First-principles data

Si_Al-B_Al in wurtzite AlN (charge 0, spin 1/2, about C1 symmetry, nucleus: Al with 4 N at 1.88 to 1.94 Å and 1 B at 2.46 Å, 2.46 Å from the atom with the most spin) was studied in DD-PBE0 on HSE06 geometries, where its quadrupole coupling eQVzz/h of ²⁷Al equals -2.09 MHz and its net spin on the atom (in its Voronoi cell) equals 0.072 electrons.